LDA predicts that the (001) facet of beta-gallia (space group No. 12) (thickness t = 11.2 Å) has a surface formation energy of 1.4 J/m2.